amorphous Ti0.54Sr0.46O1.54 was studied in r²SCAN+rVV10 (remark: a learned potential made the glass), where its mass density (ρ) equals 4.186 g/cm^3, its Young's modulus equals 78.7 GPa, its average coordination number of the cations equals 6.12, its mean bond length ⟨d⟩ equals 2.278 Å and its E_form equals -3.37 eV per atom.

Within a learned potential, amorphous As25Te51Se24 is found to have a mass density (ρ) of 5.158 g/cm^3, a total atom concentration of 30.23 atoms/nm³ and a MCN of 2.38.

amorphous Hf0.52Zr0.31Ta0.17O2.085 was studied in r²SCAN+rVV10 (remark: a learned potential made the glass), where its mass density (ρ) equals 7.961 g/cm^3, its Young's modulus equals 139 GPa, its average coordination number of the cations equals 6.38, its mean bond length ⟨d⟩ equals 2.095 Å and its E_form equals -3.57 eV per atom.

amorphous Ge0.1Sb0.36Te0.54 was studied in r²SCAN+rVV10 (remark: a learned potential made the glass), where its mass density (ρ) equals 5.778 g/cm^3, its Young's modulus equals 21.8 GPa, its average coordination number Z equals 2.77, its mean bond length ⟨d⟩ equals 2.847 Å and its E_form equals 0.0253 eV per atom.

Within r²SCAN+rVV10, amorphous Ge0.16Te0.5S0.34 (remark: a learned potential made the glass) is found to have a mass density (ρ) of 4.443 g/cm^3, a Young's modulus of 18.4 GPa, an average coordination number Z of 2.37, a mean bond length ⟨d⟩ of 2.487 Å and an E_form of -0.0621 eV per atom.

amorphous Zr0.39Ti0.29Si0.17Y0.15O1.925 was studied in r²SCAN+rVV10 (remark: a learned potential made the glass), where its mass density (ρ) equals 4.422 g/cm^3, its Young's modulus equals 102 GPa, its average coordination number of the cations equals 5.79, its mean bond length ⟨d⟩ equals 2.049 Å and its E_form equals -3.45 eV per atom.

Within r²SCAN+rVV10, amorphous HfAlLaTiOx (Hf:Al:La:Ti = 48:25:16:11) (remark: a learned potential made the glass) is found to have a mass density (ρ) of 6.884 g/cm^3, a Young's modulus of 127 GPa, an average coordination number of the cations of 5.89, a mean bond length ⟨d⟩ of 2.103 Å and an E_form of -3.58 eV per atom.

Within r²SCAN+rVV10, amorphous SiCaOxNy (Si:Ca = 71:29, O:N = 82:18) (remark: a learned potential made the glass) is found to have a mass density (ρ) of 2.666 g/cm^3, a Young's modulus of 84.1 GPa, an average coordination number of the cations of 4.52, a mean bond length ⟨d⟩ of 1.937 Å and an E_form of -2.72 eV per atom.

Within r²SCAN+rVV10, amorphous SiOxNy (O:N = 82:18) (remark: a learned potential made the glass) is found to have a mass density (ρ) of 2.419 g/cm^3, a Young's modulus of 97.5 GPa, an average coordination number of the cations of 3.98, a mean bond length ⟨d⟩ of 1.648 Å and an E_form of -2.54 eV per atom.

Within r²SCAN+rVV10, amorphous Ge0.14As0.08Te0.78 (remark: a learned potential made the glass) is found to have a mass density (ρ) of 5.441 g/cm^3, a Young's modulus of 18.0 GPa, an average coordination number Z of 2.49, a mean bond length ⟨d⟩ of 2.722 Å and an E_form of 0.0938 eV per atom.

amorphous Ta0.93Te0.07O2.465 was studied in r²SCAN+rVV10 (remark: a learned potential made the glass), where its mass density (ρ) equals 7.352 g/cm^3, its Young's modulus equals 83.2 GPa, its average coordination number of the cations equals 5.50, its mean bond length ⟨d⟩ equals 1.953 Å and its E_form equals -2.90 eV per atom.

Within a learned potential, amorphous As0.17Sb0.23Se0.216S0.384 is found to have a mass density (ρ) of 4.068 g/cm^3, a total atom concentration of 34.94 atoms/nm³ and a MCN of 2.467.

amorphous Sb36Se50S14 was studied in r²SCAN+rVV10 (remark: a learned potential made the glass), where its mass density (ρ) equals 4.959 g/cm^3, its Young's modulus equals 21.4 GPa, its mean bond length ⟨d⟩ equals 2.603 Å and its E_form equals -0.158 eV per atom.

amorphous Si62Al20B12P6 oxide was studied in r²SCAN+rVV10 (remark: a learned potential made the glass), where its mass density (ρ) equals 2.295 g/cm^3, its Young's modulus equals 69.0 GPa, its average coordination number of the cations equals 3.90, its mean bond length ⟨d⟩ equals 1.618 Å and its E_form equals -2.90 eV per atom.

amorphous Ge18Te44Se38 was studied in r²SCAN+rVV10 (remark: a learned potential made the glass), where its mass density (ρ) equals 4.942 g/cm^3, its Young's modulus equals 17.3 GPa, its average coordination number Z equals 2.43, its mean bond length ⟨d⟩ equals 2.552 Å and its E_form equals -0.0370 eV per atom.

Within r²SCAN+rVV10, amorphous Al69Ti16Hf15 oxide (remark: a learned potential made the glass) is found to have a mass density (ρ) of 4.524 g/cm^3, a Young's modulus of 159 GPa, an average coordination number of the cations of 5.10, a mean bond length ⟨d⟩ of 1.898 Å and an E_form of -3.32 eV per atom.

amorphous Ta0.5Ti0.29Al0.21O2.145 was studied in r²SCAN+rVV10 (remark: a learned potential made the glass), where its mass density (ρ) equals 5.930 g/cm^3, its Young's modulus equals 101 GPa, its average coordination number of the cations equals 5.34, its mean bond length ⟨d⟩ equals 1.921 Å and its E_form equals -3.12 eV per atom.

amorphous Ga18Se82 was studied in r²SCAN+rVV10 (remark: a learned potential made the glass), where its mass density (ρ) equals 4.362 g/cm^3, its Young's modulus equals 16.3 GPa, its average coordination number Z equals 2.50, its mean bond length ⟨d⟩ equals 2.397 Å and its E_form equals -0.201 eV per atom.

Within r²SCAN+rVV10, amorphous Zr0.63Al0.27Hf0.1O1.865 (remark: a learned potential made the glass) is found to have a mass density (ρ) of 5.497 g/cm^3, a Young's modulus of 137 GPa, an average coordination number of the cations of 6.03, a mean bond length ⟨d⟩ of 2.063 Å and an E_form of -3.56 eV per atom.

amorphous Si0.61B0.26Mg0.13O1.74 was studied in r²SCAN+rVV10 (remark: a learned potential made the glass), where its mass density (ρ) equals 2.197 g/cm^3, its Young's modulus equals 54.1 GPa, its average coordination number of the cations equals 3.80, its mean bond length ⟨d⟩ equals 1.630 Å and its E_form equals -2.85 eV per atom.

amorphous As38Ge31Se31 was studied in r²SCAN+rVV10 (remark: a learned potential made the glass), where its mass density (ρ) equals 4.728 g/cm^3, its Young's modulus equals 31.8 GPa, its average coordination number Z equals 3.01, its mean bond length ⟨d⟩ equals 2.453 Å and its E_form equals -0.0267 eV per atom.

amorphous Ge13Te87 was studied in r²SCAN+rVV10 (remark: a learned potential made the glass), where its mass density (ρ) equals 5.572 g/cm^3, its Young's modulus equals 19.8 GPa, its average coordination number Z equals 2.43, its mean bond length ⟨d⟩ equals 2.757 Å and its E_form equals 0.0960 eV per atom.

amorphous Ge0.32Te0.36Se0.32 was studied in r²SCAN+rVV10 (remark: a learned potential made the glass), where its mass density (ρ) equals 4.915 g/cm^3, its Young's modulus equals 20.0 GPa, its average coordination number Z equals 2.65, its mean bond length ⟨d⟩ equals 2.533 Å and its E_form equals -0.0696 eV per atom.

Within r²SCAN+rVV10, amorphous Ca40Al38Si22 oxide (remark: a learned potential made the glass) is found to have a mass density (ρ) of 2.873 g/cm^3, a Young's modulus of 83.4 GPa, an average coordination number of the cations of 4.88, a mean bond length ⟨d⟩ of 2.052 Å and an E_form of -3.25 eV per atom.

Within r²SCAN+rVV10, amorphous HfMgZrSiOxNy (Hf:Mg:Zr:Si = 62:17:15:6, O:N = 89:11) (remark: a learned potential made the glass) is found to have a mass density (ρ) of 7.649 g/cm^3, a Young's modulus of 135 GPa, an average coordination number of the cations of 5.80, a mean bond length ⟨d⟩ of 2.081 Å and an E_form of -3.32 eV per atom.

Within r²SCAN+rVV10, amorphous In0.67Sn0.18Al0.15O1.59 (remark: a learned potential made the glass) is found to have a mass density (ρ) of 6.371 g/cm^3, a Young's modulus of 118 GPa, an average coordination number of the cations of 5.56, a mean bond length ⟨d⟩ of 2.096 Å and an E_form of -1.99 eV per atom.

Within r²SCAN+rVV10, amorphous Ge32Sb15Se28Te25 (remark: a learned potential made the glass) is found to have a mass density (ρ) of 5.303 g/cm^3, a Young's modulus of 26.5 GPa, an average coordination number Z of 2.82, a mean bond length ⟨d⟩ of 2.638 Å and an E_form of -0.0548 eV per atom.

Within r2SCAN meta-GGA, amorphous Zr0.62N0.38 (remark: a learned potential made the glass) is found to have a mass density (ρ) of 6.462 g/cm^3 and an E_form of -1.21 eV per atom.

Within r2SCAN meta-GGA, amorphous Zr0.78Al0.15Co0.07 (remark: a learned potential made the glass) is found to have a mass density (ρ) of 6.201 g/cm^3, an average coordination number Z of 12.3, a mean bond length ⟨d⟩ of 3.107 Å and an E_form of -0.0740 eV per atom.

Within r²SCAN+rVV10, amorphous Al0.7Ba0.3O1.35 (remark: a learned potential made the glass) is found to have a mass density (ρ) of 3.903 g/cm^3, a Young's modulus of 79.5 GPa, an average coordination number of the cations of 5.04, a mean bond length ⟨d⟩ of 2.214 Å and an E_form of -3.25 eV per atom.

Within a learned potential, amorphous AlSiLaOxNy (Al:Si:La = 55:36:9, O:N = 81:19) is found to have a mass density (ρ) of 3.215 g/cm^3, a total atom concentration of 79.90 atoms/nm³ and an average coordination number of the cations of 4.462.

amorphous Si0.5Sr0.27Al0.23O1.615 was studied in r²SCAN+rVV10 (remark: a learned potential made the glass), where its mass density (ρ) equals 3.169 g/cm^3, its Young's modulus equals 71.5 GPa, its average coordination number of the cations equals 4.85, its mean bond length ⟨d⟩ equals 2.047 Å and its E_form equals -3.16 eV per atom.